Simulation summary

Task: estimate the PET-OMat-S+D3(BJ) (machine-learned potential) result for anti-Ruddlesden-Popper Ba4Sb2O (I4/mmm).
Answer: bulk modulus 37 GPa

Q: What does MACE-MPA-0 (machine-learned potential) give for rhombohedral ordered Mg0.5Zn0.5O (R3m)?
A: The bulk modulus is 121 GPa.

Q: What does PBEsol give for trigonal AlGaInAs3 (P3m1) (on the lattice of InGaAlSb3)?
A: The bulk modulus is 18 GPa.

Q: What does MACE-MPA-0+D3(BJ) (machine-learned potential) give for ZnSn7O8 (I4mm)?
A: The bulk modulus is 56 GPa.

Task: estimate the PBEsol result for cubic RePb2LiO6 (Fm-3m).
Answer: bulk modulus 107 GPa

Task: estimate the PBEsol result for cubic BiGaSr2O6 (Fm-3m) (on the lattice of Sr2GaTaO6).
Answer: bulk modulus 184 GPa

Task: estimate the PET-OMAD-S (machine-learned potential) result for trigonal ordered Sn0.2Si0.8C (P3m1).
Answer: bulk modulus 192 GPa

Task: estimate the MACE-MPA-0+D3(BJ) (machine-learned potential) result for rhombohedral NbTaLiNaO6 (R3).
Answer: bulk modulus 116 GPa

Task: estimate the PBE result for tetragonal GaYN2 (P4/mmm).
Answer: bulk modulus 153 GPa

Q: What does PBEsol give for tetragonal HgPt (P4/mmm)?
A: The bulk modulus is 179 GPa.

Task: estimate the SevenNet-0 (machine-learned potential) result for Ba3SiSe (Pm-3m).
Answer: bulk modulus 17 GPa

Q: What does PET-MAD-S 1.6+D3(BJ) (machine-learned potential) give for monoclinic Mo2W2S3Te5 (Pm)?
A: The bulk modulus is 35 GPa.

Q: What does PET-OMAD-S+D3(BJ) (machine-learned potential) give for orthorhombic BaCl2 (Pnma)?
A: The bulk modulus is 37 GPa.
In experiments on it, the bulk modulus is 47.2 GPa.

Task: estimate the PET-MAD-S 1.6 (machine-learned potential) result for TaNb2TiN4 (R3m).
Answer: bulk modulus 247 GPa

Task: estimate the PBEsol result for trigonal InY2N3 (P-3m1).
Answer: bulk modulus 172 GPa

Q: What does PET-OMAD-S (machine-learned potential) give for trigonal ZnHgMgTe3 (P3m1)?
A: The bulk modulus is 40 GPa.